* BiTiS₂ (space group P2/c): r2SCAN quadrupole coupling size (Ti) 16.5 MHz, highest NQR line (Ti) 3.53 MHz, field gradient Vzz (S) 4.73 ×10²¹ V/m², field gradient's asymmetry (S) 0.02, quadrupole coupling size (S) 7.93 MHz, highest NQR line (S) 3.97 MHz